Calculated properties

formula, symmetry, theory, magnetization [T]
rhombohedral ZnTi2(PO4)3, R-3c, r2SCAN+U, 0.053